monoclinic Fe1 O1 Sn2 Ti5 (No. 8) was studied in GGA-PBEsol, where its formation energy equals -0.83 eV/atom.
Within r²SCAN, rhombohedral Si5 Sn1 (No. 155) is found to have a formation energy of 0.10 eV/atom.
tetragonal C1 K2 P2 (No. 139) was studied in SevenNet-0 (machine-learned potential), where its formation energy equals -0.17 eV/atom.
YNiLi (Pmma) was studied in WC (remark: doubtful: it includes the strain energy of another functional's geometry), where its formation energy equals -0.20 eV/atom.
trigonal Hg4 Se7 Te1 Zn4 (No. 156) was studied in PET-OMat-S (machine-learned potential), where its formation energy equals -0.40 eV/atom.
Cd2Hg3S2Te3 (Cm) was studied in MACE-MPA-0 (machine-learned potential), where its formation energy equals -0.30 eV/atom.
monoclinic O5 V1 W1 (No. 15) was studied in HSE (remark: doubtful: it includes the strain energy of another functional's geometry), where its formation energy equals -2.19 eV/atom.
trigonal C1 Se2 (No. 164) was studied in HSE (remark: doubtful: it includes the strain energy of another functional's geometry), where its formation energy equals 1.61 eV/atom.